Computed values

| Crystal | System | Functional | Remark | Result |
|---|---|---|---|---|
| amorphous SiO2 on amorphous InGaZnO4 | Zn atom (bonded to 1 H at 1.90 Å and 3 O at 1.91 to 1.99 Å; bonded to the added H; 1.1 Å into the amorphous InGaZnO4 from the interface) at an O vacancy with added H (charge +1; 0.4 Å into the amorphous SiO2 from the interface) in a stack | HSE06 ΔSCF | atoms' shifts narrowly missed their lab check; one small model of the interface | Zn 2p core-level shift with respect to the mean binding energy in the interior of a-InGaZnO4 without the defect 0.68 eV |
| the gas-phase dissociation RuCpH⁺ → RuCp + H⁺ | - | ωB97M-V//ωB97X-D3(BJ) | not checked against measurements | reaction energy for dissociation at 0 K 9.51 eV |
| the gas-phase reaction [GaBr]2 → 2 GaBr | - | a collision-limit estimate on ωB97M(2)//PBE0-D3(BJ) | not checked against measurements | log10 of an upper bound on the high-pressure rate constant in s⁻¹ at 200 °C 9.7; log10 of an upper bound on the high-pressure rate constant in s⁻¹ at 300 °C 10.9; log10 of an upper bound on the high-pressure rate constant in s⁻¹ at 400 °C 11.7 |
| amorphous oxide with a metal composition of In:Ga:Zn = 2:1:1 | In atom (bonded to 6 O at 2.11 to 2.44 Å) (the lower in coupling of 2 such), defect-free, quenched sample 4 | r2SCAN with semicore states | such values missed their lab check, which had only other elements; a learned potential made the glass | indium-115 quadrupolar coupling C_Q -171 MHz |